Mg2BN2Br, (010)-oriented slab, about 10 Å thick, with Al for the outermost B / DFT-HSE06 / ionization energy 5.71 eV
TiRh3 (P63/mmc), (0001) surface, 10.8 Å film / DFT-r2SCAN / work function 4.65 eV
Ge9C (Imm2) / DFT-HSE06 / computed band gap 0.00 eV
calcium cadmium iodide Ca2CdI6 (P-31m), 2D form, 1 layer / r²SCAN+rVV10 / computed smallest direct gap 3.501 eV